formula & functional & remark & Γ_edge per path for hops along the step foot at 25 °C [s⁻¹] & Γ_edge per path for hops along the step foot at 100 °C [s⁻¹] & Γ_edge per path for hops along the step foot at 250 °C [s⁻¹] & Γ_edge per path for hops along the step foot at 400 °C [s⁻¹] \\
\hline
a single Cu adatom at an A step (with a square microfacet), with Ge in every second site of its edge, of Cu(111) & transition-state theory on PBEsol with r2SCAN+rVV10's prefactor & the same calculation in r2SCAN+rVV10 missed its lab check on barriers; the added element's arrangement is assumed & 4.2e+06 & 6.7e+07 & 1.6e+09 & 8.9e+09 \\
Sb adatom at a close-packed Mo(110) step & transition-state theory on PBEsol with r2SCAN+rVV10's prefactor & the same calculation in r2SCAN+rVV10 missed its lab check on barriers & 9800 & 450000 & 3.5e+07 & 3.9e+08 \\
lone Ru adatom at a B step of Ru(0001) whose edge carries Sn in every third site, the step having a triangular microfacet & transition-state theory on r2SCAN+rVV10 with PBEsol's prefactor & this method missed its lab check on barriers; the program warned about an electronic state; functionals disagree on its spin; the slab's magnetism may be an artefact; the added element's arrangement is assumed & 5.1e-07 & 0.0031 & 62 & 15000 \\